{"formula": "Se4TeY5", "sg": "C2/m", "xc": "r2SCAN+rVV10", "mean atomic volume [Å3/atom]": 25}